MgHg2S3 [Imm2, #44], p-type carriers; r2SCAN + spin-orbit coupling (remark: The undoped crystal's own electrons and holes change the coefficient by 10 μV/K or more up to 10¹⁸ per cm³ at 900 K, and the second set's often at heavier doping and lower temperature too. Those values hang on the gap, and on giving electrons and holes the same relaxation time. r2SCAN usually makes a gap too narrow. HSE06 gives these bands a gap of 1.53 eV); max. power factor/τ (T = 300 K): 12 ×10¹⁰ W/(m K² s); max. power factor/τ (T = 600 K): 37 ×10¹⁰ W/(m K² s); max. power factor/τ (T = 900 K): 62 ×10¹⁰ W/(m K² s)